Simulation summary

Ge(111), with one H on each top Ge atom, etch step (*Ge)3GeH + H2O(g) + H2O(g) → (*Ge)2GeH(OH) + *GeH + H2O(g) (H2O breaking the Ge-Ge back bond, with a second H2O as the proton's relay), 1.25 nm² cell; HSE06-D3(BJ)//r²SCAN+rVV10 (remark: r2SCAN+rVV10 missed its lab check on barriers); activation barrier relative to the adsorbed reactants 2.75 eV; transition-state energy minus the sum of the isolated reactant energies 2.27 eV; Ea,rev (from adsorbed products) 1.50 eV; effective activation energy Ea,eff (largest rise from any state to any subsequent state, desorption included) 2.75 eV
AlOs in No. 221, migration of the F interstitial, at the highest saddle for diffusion in three dimensions, F next to 2 Al and 3 Os; r2SCAN (remark: rough, from a coarse k-mesh); relaxation volume 13.6 Å^3
a-HfO₂ with a surface OH coverage of 6.7 per nm², reaction O-H* + HfCp(NMe2)3 → O-Hf(C5H5)(NMe2)2* + HNMe2 (HfCp(NMe2)3 = (cyclopentadienyl)tris(dimethylamido)hafnium) at a full inhibitor layer of 3-hexyne (bound by hexyne + H* → C6H11*; 2.5 per nm²), 1.19 nm² cell, gas at 10 Pa; transition-state theory on optB88-vdW//r²SCAN+rVV10 (remark: not checked against measurements; a surface atom is drawn up, over an unknown barrier; an unconfirmed saddle; one patch of a glass that a learned potential made; with estimated vibrations); log10 of the net rate per site in s⁻¹ at 150 °C, for this reaction in the absence of competing ones -20.3; log10 of the net rate per site in s⁻¹ at 250 °C, for this reaction in the absence of competing ones -17.8; log10 of the net rate per site in s⁻¹ at 350 °C, for this reaction in the absence of competing ones -16.1
loss of one N atom from adsorbed CCN to the Ir(211) surface, leaving C2* and N*; rev-vdW-DF2 (remark: not checked against measurements); ΔEr (each adsorbed species calculated separately) -0.79 eV
F_i in a-In-Ga-Zn-O (In:Ga:Zn = 2:1:3), at a site where it rests at charge -1 as a fluoride ion, with F bonded to Zn at 1.97 Å, Zn at 2.05 Å, Zn at 2.45 Å, Fermi level at the conduction band minimum, against ½F2; HISS (remark: a learned potential made the glass; not checked against measurements; one site in one model); E_f (q = -1) -3.49 eV
polar orthorhombic (Pca21) ZrO2 with Gd on 18.8% of the cation sites and compensating vacancies on 4.69% of the O sites, stress-free, one quasi-random Zr26Gd6O61 cell; HSE06 (remark: not checked against measurements; the polar phase is strongly distorted; a more distorted form of the stress-free polar phase is lower); a-axis lattice parameter 5.259 Å; b 5.141 Å; lattice constant c 5.174 Å
amorphous indium gallium zinc oxide with an atomic ratio of In:Ga:Zn = 3:1:2, O atom (bonded to 3 In and 1 Ga; 3.34 Å from the defect) at an O vacancy holding two H (charge +2; as one H on metal and a hydroxyl; the missing O was bonded to 2 In, 1 Ga and 1 Zn; nearest metals In at 2.0 Å, In at 2.2 Å, Ga at 2.2 Å, Zn at 2.9 Å and Ga at 3.4 Å); r2SCAN (remark: such values missed their lab check; a learned potential made the glass; the sign means little, as η is near 1); ¹⁷O quadrupole coupling C_Q (eQV_zz/h) 3.43 MHz; quadrupole asymmetry parameter η 0.98
bare Ru(0001) slab, reaction Ru(dmbd)(CO)3 → Ru(dmbd)(CO)2* + CO* (Ru(dmbd)(CO)3 = tricarbonyl(2,3-dimethylbutadiene)ruthenium), 1.01 nm² cell; RPBE//r²SCAN+rVV10 (remark: not checked against measurements); ΔE, separated reactants → adsorbed products, annealed surface -1.53 eV
interstitial H near the interface of amorphous Al2O3 on amorphous InGaZn4O7, 4.5 Å into the amorphous Al2O3 from interface 1, bonded to 1 O at charge +1, bonded to 2 Al at charge -1; HSE06 (remark: one site in one model; a metastable level; this method missed its lab check; includes rebonding); vertical defect level above the valence band edge of amorphous InGaZn₄O₇, charge state -1 to 0 0.10 eV; E_rel (q: -1 → 0, after the vertical transition) 1.74 eV; mass-weighted distortion ΔQ (0/-1) 6.2 amu^½ Å
the gas-phase reaction AlH2Cl → AlH + HCl; r²SCAN+rVV10//PBE0-D3(BJ) (remark: the same calculation in ωB97M-V missed its lab check); enthalpy change for the reaction at 298 K 298.8 kJ/mol
F on O's site in amorphous In-Zn oxide (In:Zn = 2:1), at an O site originally bonded to Zn at 1.98 Å, In at 2.12 Å, In at 2.12 Å, In at 2.59 Å; HSE06 (remark: a learned potential made the glass; not checked against measurements; one site in one model); V_O filling energy per ½F₂ (charge 0 vacant, +1 occupied, εF at the CBM, negative if energy is released) -5.88 eV; V_O filling energy per ½F₂ (charge +2 vacant, +1 occupied, εF at the CBM, negative if energy is released) -4.29 eV
4H-silicon carbide, P–C complex (P_C–Cᵢ), 4H polytype, charge +1, C1 symmetry, local vibrational mode: the highest of 2, mainly a stretch of C-C; r2SCAN; Δω_harm (¹²C→¹³C at defect C) -24.9 cm^-1; ¹²C→¹³C isotope shift of the harmonic frequency for one C atom 1.48 Å from the defect's C -17.1 cm^-1
β-Si₃N₄ (0001) facet functionalized with NH₂ at 6.0/nm² and NH at 6.0/nm², surface N atom (bonded to 2 Si, and to Si of the adsorbate; 1.4 Å below the adsorbate-free surface's top heavy atom) beside the adsorbed product of the step N-H* + N-SiH3* → (N)2SiH2* + H2 (earlier: SiH3(NiPr2) binds at N-H and loses NiPr2 as HNiPr2), coverage 0.67 per nm²; r²SCAN ΔSCF on r²SCAN+rVV10 geometries (remark: its lab check passed, but had no case like this; the product may have lower forms); N 1s BE (vs. E_vac of the adsorbate-free surface, one-point calibration to experiment) 400.81 eV; N 1s BE shift from the substrate signal 0.39 eV; initial-state N 1s chemical shift referenced to the substrate signal 0.26 eV; final-state (screening) contribution to the N 1s binding energy shift from the substrate line 0.13 eV
an O vacancy with added S near the interface of amorphous Al2O3 on amorphous InGaZnO4, 0.7 Å into the amorphous InGaZnO4 from interface 2; r2SCAN (remark: one site in one model; a metastable level in HSE06; the glass itself may hold the carrier; the same calculation in HSE06 missed its lab check); (+1/0) charge transition level above the a-InGaZnO₄ VBM 0.29 eV
Ti2C in Fd-3m, r2SCAN structure; LAK; G/A (ballistic) across (001) 0.280 ×10¹⁵ S/m²; G/A (ballistic) across (110) 0.290 ×10¹⁵ S/m²; G/A (ballistic) across (111) 0.305 ×10¹⁵ S/m²
orthorhombic PZO, Ta-on-Pb substitution (TaPb), on the 4h site with 8 O neighbours at a mean 2.73 Å; r2SCAN (remark: this charge state isn't settled); shortest Ta–O separation, defect charge -1 2.07 Å; off-center displacement of Ta (charge state -1) 0.98 Å
wurtzite AlN with Mg on 8.33% of the cation sites and Zr on 8.33% of the cation sites, (0001) film at 0% biaxial strain, one quasi-random Al40Mg4Zr4N48 cell; HSE06 on r²SCAN+rVV10 geometries (remark: this method missed its lab check); calculated Eg (counting any defect levels) 3.7 eV
wurtzite-type Al₀.₆₇Sc₀.₃₃N with gallium substituted on 33.3% of the cation sites, stress-free, one quasi-random Sc16Al16Ga16N48 cell; HSE06 (remark: the same calculation in r2SCAN+rVV10 missed its lab check); εxx^∞ (x ⊥ c) 5.04; out-of-plane optical dielectric constant (parallel to c) 5.22
amorphous indium gallium zinc oxide with an atomic ratio of In:Ga:Zn = 3:2:1, O atom (bonded to 1 In, 1 Ga and 1 Zn; 3.28 Å from the defect) at an O vacancy holding two H (charge 0; as two H on metals; the missing O was bonded to 2 In and 1 Zn; nearest metals In at 2.0 Å, Zn at 2.3 Å, In at 2.4 Å, Ga at 2.8 Å and Ga at 3.4 Å); HSE06 on r²SCAN geometries (remark: such values missed their lab check; a learned potential made the glass); ¹⁷O quadrupole coupling C_Q (eQV_zz/h) -5.45 MHz
gaseous Cr(PF3), name: (trifluorophosphine)chromium; B2GP-PLYP-D3(BJ)//ωB97X-D3(BJ) (remark: the quintet is spin-contaminated, so the true gap may differ much); relative electronic energy of the quintet state (septet = 0) 0.47 eV
carbon-doped oxide (SiCOH) with one CH3 per Si (amorphous Si₂₂C₂₂O₃₃H₆₆ model), one NH3 molecule, at one cell's lowest site, centred 1.94 Å from the nearest atom of the undisturbed glass, closest contact H to H 2.29 Å, at rest; r²SCAN+rVV10 (remark: the glass is a bond-switching model); atoms-in-molecules (AIM) net molecular charge 0.01 e; r_max (longest bond in the molecule) 1.020 Å; max. glass-atom displacement 0.65 Å; ΔE_strain of the amorphous host 0.07 eV
alpha-ThSi2-type LaSi2 in I41/amd, averaged over orientations, single crystal with fully diffuse surfaces; r²SCAN + spin-orbit coupling + a Boltzmann size-effect model (remark: not checked against measurements; its bulk resistivity comes from a calculation that missed its lab check); electrical resistivity as a 5 nm thin film at 295 K 37.5 micro-ohm cm; electrical resistivity as a 10 nm thin film at 295 K 30.2 micro-ohm cm; electrical resistivity as a 20 nm thin film at 295 K 26.4 micro-ohm cm; electrical resistivity as a 50 nm thin film at 295 K 24.3 micro-ohm cm
gaseous [GaPh3]2; PBE0-D3(BJ); Ga-C bond distance, center to ligand 1.946 Å; IAO atomic charge at the Ga centre 0.76 e; q_Bader(Ga), central atom 1.32 e; M–M distance, where M is the central atom 3.821 Å
diamond (carbon), interstitial Ti (Tiᵢ), neutral; PBEsol (remark: from a small supercell, whose images affect the defect strongly); Ti-C bond length (3 nearest C atoms) 1.80 Å; force constant k of the Ti–C stretch (3 nearest C atoms) 27.3 eV/Å²; separation between titanium and its 4th closest neighboring carbon atom 1.82 Å; Ti–C stretching force constant for the 4th nearest C atom 40.3 eV/Å²; distance from Ti to each of its 5th through 7th closest C neighbors 1.90 Å; Ti–C stretching force constant for the 5th to 7th nearest C atoms 18.4 eV/Å²
conversion of aqueous [Co(H₂O)₆]²⁺ to [Co(C₆H₅O)(H₂O)₅]⁺ by uptake of C₆H₅O⁻ and loss of H₂O, ligand, in any protonation state: phenolate; ωB97M-V/SMD//B3LYP-D4 with no outer waters (remark: this method missed its lab check; the method's mean absolute error on like measurements is 8.1 log units); log stability constant (log₁₀ K) at 25 °C 8.9; standard molar Gibbs energy of reaction at 25 °C -50.9 kJ/mol
one Xe atom on free-standing monolayer h-BN with a six-atom hole (one ring) whose 6 rim atoms each carry one H, at the transition state for passing through; r²SCAN+rVV10; maximum displacement of the membrane atoms 1.78 Å; substrate deformation energy 1.76 eV; net spin magnetic moment μs 0.00 Bohr magnetons
InGaZnO4 in P2/m, W on In's site, with its cations ordered, on the In site with 6 O neighbours at a mean 2.19 Å, net spin 1 μB at charge +2 and 2 μB at charge +1; r2SCAN (remark: one charge would lose its carrier to a band; from an extrapolated curve; such values missed their lab check); Franck–Condon energy EFC in final charge state +1, from the ground-state geometry of initial charge state +2 0.74 eV; S (q = +1, from the q = +2 geometry) 16
zinc-blende InAs in F-43m, Ca on In's site, charge -1, no free-carrier scattering, 1e20 defects/cm³; r²SCAN + T-matrix and Boltzmann transport (remark: this method missed its lab check on dopants that give free carriers; the defect's scattering is probably a little low; the host's gap nearly or wholly closes in this functional); suppression of the phonon thermal conductivity at 300 K 53 %; additional thermal resistivity at 300 K 46 m K/kW
Pd₉Hf₅P₇ in No. 38, r2SCAN structure, axes a < c < b; HSE06; vF (Fermi-surface average) 3.11 ×10⁵ m/s
bixbyite indium(III) oxide, migration of the S interstitial, path: the lowest for long-range travel, charge +2; HSE06 (remark: a rival form or path lies close; not checked against measurements); activation volume for migration (positive when the barrier increases with pressure) -0.4 Å^3; minimum ∂Em/∂ε_biax over orientations, (001) plane, tensile strain positive -63 meV/%; dE_m/dε for in-plane biaxial strain, (001) plane (ε > 0 in tension, max. over orientations) 140 meV/%; lowest (signed) strain coefficient of the migration energy among orientations, under uniaxial tension along [110] -110 meV/%; upper limit over orientations of the slope of hopping barrier versus tensile strain, uniaxial loading along [110] 88 meV/%
Al3Sc in Pm-3m, In on Sc's site; PBEsol + defect scattering theory (remark: not checked against measurements); residual resistivity per atomic percent in the dilute limit 15.6 μΩ cm per at.%
diamond cubic Si in Fd-3m, C on Si's site next to interstitial N, charge -1, Cs symmetry; HSE06 at r²SCAN's lattice; mean N–Si distance over 2 neighbors of the defect N atom in a 64-site cell with one k-point 1.630 Å; mean C–Si distance over 4 neighbors of the defect C atom in a 64-site cell with one k-point 1.987 Å